Fe3Co2Ni [Cmmm] by GGA-PBE → first-shell Co bond distance (max.) 3.005 Å